Simulation summary

DFT-LDA run on O3PdSr (P6322) (remark: doubtful) finished: conduction-band effective mass = 2.10 m_e
MACE-MPA-0 (machine-learned potential) run on AsCa4CsP2 (P4/mmm) (remark: without LO-TO splitting) finished: maximum zone-center phonon frequency (no LO-TO splitting) = 231 cm-1
PET-MAD-S 1.6 (machine-learned potential) run on Al3AsInSb3 (Pm) finished: ΔE_f = -0.29 eV per atom
DFT (PBEsol) run on SbScTe (P4/nmm), keeping the ScSbSe lattice finished: electron-phonon resistivity at 300 K = 12.5 μΩ·cm
DFT (PBEsol) run on AsGa2In3N4 (R3m), ε_[0001] = +1.5%, uniaxial finished: calculated band-gap energy = 0.00 eV
r²SCAN+D3(BJ)-ATM run on K3NbO9Ta2 (P-3m1) (remark: doubtful) finished: directionally averaged hole effective mass (harmonic mean) = 1.470 m_e
DFT (PBEsol) run on Cd4SeSn2Te5 (P3m1) finished: lowest optical phonon frequency at Γ (imaginary shown as negative) = 29.05 cm-1
HSEsol run on Al2CoCu (Imm2) finished: lowest optical phonon frequency at Γ (imaginary shown as negative) = 159.5 cm-1